Calculations on monoclinic C$_{10}$H$_{8}$As$_{3}$O$_{6}$V [C2] with N12 (remark: doubtful: it includes the strain energy of another functional's geometry) yield a heat of formation of -0.22 eV per atom.

Calculations on tetragonal titanium vanadium nickel silicide TiVNi$_{2}$Si$_{4}$ [P4/mmm] (P4/mmm-type order, 33% pairs of dissimilar atoms) with MS0 yield a net magnetization of 0.14 μ_B/atom.

With r²SCAN, we obtain for monoclinic ordered HgS$_{0.25}$Se$_{0.75}$ [C2/m] (remark: doubtful) a heat of formation of -0.08 eV per atom.

With PBEsol+DMFT, we obtain for tetragonal lanthanum nickel oxide La$_{2}$NiO$_{4}$ [I4/mmm] (uniaxial strain ∥ [001]: +4.5%, transverse dimensions constant) (remark: not the ground state) a largest long-lived d-shell local moment in the paramagnetic state of 1.831 Bohr magnetons and a max. instantaneous d moment of 1.883 Bohr magnetons.